Calculated properties

When interstitial H in Cu2MgSiTe3S (Cm) is calculated with DFT-HSE06, the (+/-) CTL above the VBM is 0.49 eV and the (+/-) CTL below the CBM is 1.23 eV.
We ran r2SCAN+rVV10 on Cd4TeSe3 (Pmm2) and found that its E_hull is 8 meV per atom, its E_coh is 2.66 eV atom⁻¹, its calculated density is 5.66 g/cc and its formation energy per atom including spin-orbit coupling is -0.662 eV atom⁻¹.
We ran DFT-HSE06 on the Li interstitial next to substitutional Y on the Hf site (Liᵢ–Y_Hf) in monoclinic hafnia and found that its binding energy (Fermi level in the middle of the gap, positive if bound) is 0.30 eV and its binding energy (neutral pair from neutral constituents, positive if bound) is 5.26 eV.
When a chemically disordered alloy of CuAl₀.₂₅B₀.₇₅Se₂ (I4̄2d) is calculated with DFT-r2SCAN, the ΔE_f is -0.31 eV atom⁻¹.